- ordered YTa<sub>0.5</sub>Nb<sub>0.5</sub>O<sub>4</sub> [C222]: DFT-PBEsol (remark: doubtful: the cell and its end members may not have kept one structure) energy of mixing ΔE<sub>mix</sub> (reference states: YNbO<sub>4</sub> and YTaO<sub>4</sub>, both in space group I-4m2) 0.338 meV per atom